DFT results

Task: estimate the RPA@PBEsol//r2SCAN+rVV10 result for the reaction HF(g) → HF(surface, split or whole) on α-quartz SiO2(0001) with an initial geminal silanol density of 9.7 OH nm⁻², following HF adsorption at 0.7 nm⁻² (1.44 nm² surface cell) (remark: not checked against measurements).
Answer: coverage-averaged reaction energy, 0 → this coverage -0.64 eV

Task: estimate the r2SCAN+rVV10 result for the reaction OH(surface) + HBr(g) → Br(surface) + H2O(g) on hydroxylated monoclinic HfO2(-111) surface bearing 2.3 terminal OH/nm² and 2.3 bridging OH/nm², after 4.6 OH/nm² were substituted by Br (1.31 nm² surface cell) (remark: not checked against measurements).
Answer: coverage-averaged reaction energy, 0 → this coverage -0.31 eV and ΔEr averaged over the coverage interval starting at 3.1 nm⁻² and ending at this coverage 0.03 eV

Task: estimate the r2SCAN+rVV10 result for the reaction H(g) → H(surface) on bare 2×2-reconstructed Si(111) containing adatoms and rest atoms, following hydrogen adsorption to 11.7 × 10¹⁴ cm⁻² (1.53 nm² surface cell) (remark: this method missed its lab check on metals; a rebuilt layer, which a real surface needn't reach).
Answer: coverage-averaged reaction energy, 0 → this coverage -3.06 eV

Task: estimate the RPBE//r2SCAN+rVV10 result for the reaction Cl(g) → Cl(surface) on Cl-adsorbed Al(111) (θ = 14.5 Cl/nm², initially adsorbate-free surface) (0.83 nm² surface cell) (remark: r2SCAN+rVV10 missed its lab check; a rebuilt layer, which a real surface needn't reach).
Answer: coverage-averaged reaction energy, 0 → this coverage -3.14 eV

Task: estimate the r2SCAN+rVV10 result for the reaction H2O(g) → O(surface) + H2(g) on O-adsorbed Cu(110) (θ = 2.8 O/nm², initially adsorbate-free surface) (0.72 nm² surface cell) (remark: this method missed its lab check; a rebuilt layer, which a real surface needn't reach).
Answer: coverage-averaged reaction energy, 0 → this coverage 0.45 eV

Task: estimate the r2SCAN+rVV10 result for the reaction 1/2 F2(g) → F(surface) on TiN(111), with a full layer of O in the places of the next N, after adsorbing 3.2 F per nm² (0.93 nm² surface cell) (remark: not checked against measurements; a rebuilt layer, which a real surface needn't reach).
Answer: coverage-averaged reaction energy, 0 → this coverage -4.17 eV

Task: estimate the HSE06//r2SCAN+rVV10 result for the reaction O(surface) + F2(g) → 2 F(surface) + 1/2 O2(g) on (0001)-oriented α-phase Al2O3 (initially adsorbate-free) with 2 F substituted per O removed, at 2.9 O removed per nm² (1.37 nm² surface cell) (remark: not checked against measurements).
Answer: coverage-averaged reaction energy, 0 → this coverage -5.92 eV

Task: estimate the rev-vdW-DF2//r2SCAN+rVV10 result for the reaction 1/2 F2(g) → F(surface) on F-adsorbed Ge(100) (θ = 7.8 F/nm², clean starting surface: p(2×2), buckled dimers) (1.28 nm² surface cell) (remark: r2SCAN+rVV10 missed its lab check on metals; a rebuilt layer, which a real surface needn't reach).
Answer: coverage-averaged reaction energy, 0 → this coverage -3.42 eV and ΔEr averaged over the coverage interval starting at 6.2 nm⁻² and ending at this coverage -3.33 eV